First-principles data

Nb₂O₈ScTb (#5) by PBEsol -> density 6.22 g/cm³
MoP (#109) by r2SCAN -> density 7.29 g/cm³, cohesive energy 5.17 eV/atom, states at Fermi level 0.593 per eV per atom [measured: MoP (P-6m2): density = 7.2 g/cm³ (X-ray)]
CuGeO₇Tb₃ (#173) by r2SCANh -> density 8.29 g/cm³
NaTaTe₄Tl₂ (#121) by r2SCAN+rVV10 -> density 6.84 g/cm³, energy above competing phases 20 meV/atom, cohesive energy 3.51 eV/atom
CuH₃Ti₂ (#129) by r2SCAN -> density 5.21 g/cm³, energy above competing phases 24 meV/atom, cohesive energy 3.79 eV/atom, states at Fermi level 0.43 per eV per atom
KPd3Si2 (P6/mmm) by r2SCAN -> density 6.33 g/cm³, cohesive energy 4.26 eV/atom, states at Fermi level 0.161 per eV per atom
LiGaF4 (Cmmm), no spin by r2SCAN -> density 4.06 g/cm³, cohesive energy 4.33 eV/atom
AlO₄V (#74) by r2SCAN -> density 4.12 g/cm³, cohesive energy 6.08 eV/atom
4H-Se₂Sn by r2SCAN+rVV10 -> density 5.82 g/cm³, energy above competing phases -67 meV/atom, cohesive energy 3.40 eV/atom [measured: Se2Sn (P-3m1): cohesive energy = 3.03 eV per atom (heats of formation); Se2Sn (trigonal, P-3m1): density = 6.01 g/cm³]
RuSbSc (#62) by r2SCAN+rVV10 -> density 7.83 g/cm³, energy above competing phases 59 meV/atom, cohesive energy 5.34 eV/atom, states at Fermi level 0.21 per eV per atom
C₄O₁₁Ta₂ (#65) by r2SCAN+D4 -> density 3.98 g/cm³, energy above competing phases 131 meV/atom
AgAlSe₄Si (#82) by r2SCAN -> density 4.45 g/cm³, energy above competing phases 10 meV/atom, cohesive energy 3.67 eV/atom
HNSi₂Sr₆ (#146) by r2SCAN -> density 3.21 g/cm³, energy above competing phases 248 meV/atom, cohesive energy 3.08 eV/atom, states at Fermi level 0.27 per eV per atom
LiO₄PZn (#146) by r2SCAN+rVV10 -> density 3.45 g/cm³, energy above competing phases -20 meV/atom, cohesive energy 4.97 eV/atom
AsNaTe₂ (#166) by r2SCAN+rVV10 -> density 5.21 g/cm³, cohesive energy 2.70 eV/atom
BaIn2 (Imma) by r2SCAN -> density 6.23 g/cm³, energy above competing phases -74 meV/atom, cohesive energy 2.93 eV/atom, states at Fermi level 0.19 per eV per atom